According to r2SCAN+rVV10, SrPd2Bi2 (space group P4/nmm, No. 129) has a reflectance trough wavelength of 490 nm and a reflectivity at the dip wavelength of 30 %.